DFT results

When the Fe_{i} defect in monoclinic hafnia (charge +2, spin 2, about Ci symmetry, nucleus: Hf with 7 O at 2.04 to 2.22 Å, 2.99 Å from the atom with the most spin, mean of 2 alike) is calculated with PBEsol on HSE06 geometries, the integrated spin magnetization in the atom's Voronoi volume is 0.002 electrons.

We ran DD-PBE0 on HSE06 geometries on the Cr_{Si} defect in diamond cubic silicon in Fd-3m, no. 227 (charge -1, spin 3/2, about C3v symmetry, nucleus: Cr with 4 Si at 2.43 Å, part of the defect and with the most spin) and found that its integrated spin magnetization in the atom's Voronoi volume is 3.253 electrons.

We ran PBEsol on HSE06 geometries on the Fe_{i} defect in 4H-silicon carbide (4H polytype, charge +1, spin 3/2, about C3v symmetry, nucleus: Fe with 6 C at 2.08 to 2.37 Å and 6 Si at 2.15 to 2.48 Å, part of the defect and with the most spin) and found that its integrated spin magnetization in the atom's Voronoi volume is 2.260 electrons.

When a nearest-neighbor P_{Si}–F_{i} pair in low quartz (silicon dioxide) (charge +1, spin 1/2, about C1 symmetry, nucleus: Si with 4 O at 1.62 to 1.88 Å and 1 F at 1.64 Å, 1.88 Å from the atom with the most spin) is calculated with PBEsol on HSE06 geometries (remark: HSE06, which gave the structure, may spread the hole too far), the integrated spin magnetization in the atom's Voronoi volume is -0.009 electrons.

When the P_{Si} defect in β-silicon nitride in P6_3/m, no. 176 (charge 0, spin 1/2, about C1 symmetry, nucleus: Si with 4 N at 1.73 to 1.79 Å, 2.59 Å from the atom with the most spin) is calculated with PBEsol on HSE06 geometries (remark: this charge is never the stable one), the integrated spin magnetization in the atom's Voronoi volume is 0.111 electrons.